Within DFT-LDA, GeSnSTe in P4/mmm is found to have an enthalpy of formation of -0.1 eV atom⁻¹.